Simulation summary

Compound	Case	Theory	Remark	Result
Ti_Ga-doped α-Ga$_{2}$O$_{3}$ (R-3c) at 3.12% Ga-site occupancy (1.3×10^21 cm^-3)	periodic array of neutral dopants, at the undoped r2SCAN lattice, site symmetry 1, no spin-orbit coupling	TASK on r2SCAN geometries	not checked against measurements; another form is close in energy, and other methods may prefer it	calculated mean energy of the majority-spin impurity band in the gap (above the valence band edge) 4.34 eV; calculated bottom of the majority-spin impurity band in the gap (above the valence band edge) 4.33 eV; calculated top of the majority-spin impurity band in the gap (above the valence band edge) 4.34 eV; filling of the majority-spin impurity band in the gap 100 %; share on Ti of the majority-spin impurity band in the gap 88 %; share on Ti's neighbors of the majority-spin impurity band in the gap 6 %
cubic ZnS (F-43m) with In on 1.56% of the Zn sites (4.0×10²⁰ cm⁻³)	periodic array of neutral dopants, at the undoped r2SCAN lattice, no spin-orbit coupling	LAK on r2SCAN geometries	not checked against measurements	calculated mean energy of the majority-spin impurity band in the gap (above the valence band edge) 2.71 eV; calculated bottom of the majority-spin impurity band in the gap (above the valence band edge) 2.56 eV; calculated top of the majority-spin impurity band in the gap (above the valence band edge) 2.74 eV; filling of the majority-spin impurity band in the gap 100 %; share on In of the majority-spin impurity band in the gap 43 %; share on In's neighbors of the majority-spin impurity band in the gap 46 %
CdTe (F-43m) with In on 3.12% of the Cd sites (4.5×10²⁰ cm⁻³)	periodic array of neutral dopants, at the undoped r2SCAN+rVV10 lattice, no spin-orbit coupling	TASK on r2SCAN geometries	not checked against measurements; its carriers are neither clearly free nor bound	calculated mean energy of the majority-spin impurity band in the gap (above the valence band edge) 1.82 eV; calculated bottom of the majority-spin impurity band in the gap (above the valence band edge) 1.53 eV; calculated top of the majority-spin impurity band in the gap (above the valence band edge) 1.87 eV; filling of the majority-spin impurity band in the gap 99 %; share on In of the majority-spin impurity band in the gap 27 %; share on In's neighbors of the majority-spin impurity band in the gap 53 %
Re-substituted InGaZnO$_{4}$ (R3m, 11.1% of the Ga sublattice, 1.4×10²¹ cm⁻³)	crystal with Ga and Zn in separate layers, periodic array of neutral dopants, at the undoped r2SCAN lattice, site symmetry m, no spin-orbit coupling	TASK on r2SCAN geometries	not checked against measurements; another form is close in energy, and other methods may prefer it	calculated mean energy of the majority-spin impurity band in the gap (above the valence band edge) 1.34 eV; calculated bottom of the majority-spin impurity band in the gap (above the valence band edge) 1.09 eV; calculated top of the majority-spin impurity band in the gap (above the valence band edge) 1.57 eV; filling of the majority-spin impurity band in the gap 100 %; share on Re of the majority-spin impurity band in the gap 64 %; share on Re's neighbors of the majority-spin impurity band in the gap 23 %